Computed values

* ordered Cs0.5Rb0.5CuS0.5Se0.5 (Amm2), 1/1 SL: r2SCAN average volume per atom 34 A^3/atom
* Ga2AlAuLa (Imm2): MACE-MPA-0 (machine-learned potential) average volume per atom 21 A^3/atom
* rock-salt ZnS (Fm-3m): r2SCAN density ρ 4.990 g/cm3, average nearest-neighbour interatomic distance 2.531 Å, a 5.062 Å, mean nearest-neighbour (NN) distance of sulfur for a coordination number of 6 2.531 Å [measured: ZnS (phase not stated): density = 4.079 g/cm³ (300 K)]
* Ti3Ta3Ge2 (R-3), 2/2 SL: PBEsol DOS near EF (about ±0.4 eV) 1.198 states/eV per atom
* B11 AuTi (P4/nmm): BLYP computed bandgap 0.0 eV
* AuCuBa4As2 (P4/mmm), 1/1 SL: PBEsol (remark: doubtful: the gap is so narrow that the bands may be inverted) harmonic average of the effective mass of holes over crystal directions 0.172 m₀
* BiZn2CdSb (P-3m1), 2/2 SL: SevenNet-0 (machine-learned potential) average volume per atom 26 A^3/atom
* Ba4SbBiO (I4mm): vdW-DF-cx effective mass of electrons 0.27 m₀
* WSTe, 2D sheet, bilayer, 0° twist, S atop Te: HSE06@PBE (remark: doubtful) VBM depth below vacuum 3.3 eV
* InBiV2O8 (I-4), 1 + 1 superlattice: PBEsol effective mass of electrons 1.27 m₀
* NiPdSi (P4/nmm): PBEsol average volume per atom 12 A^3/atom
* PdPtHf6 (Pm-3): PET-OMat-S (machine-learned potential) average volume per atom 20 A^3/atom
* BiAgPdBaSb (P4/nmm), 1/1 SL: vdW-DF-cx DOS near EF (about ±0.4 eV) 0.386 states/eV per atom
* monoclinic BiBaO3 (C2/m): HSE06 formation enthalpy -1.8 eV per atom
* Sn2Co (I4/mcm): MS-PBEl (remark: doubtful: it includes the strain energy of another functional's geometry) formation enthalpy -0.1 eV per atom
* AlB2-type ZrB2 (P6/mmm): TM DOS near EF (about ±0.4 eV) 0.103 states/eV per atom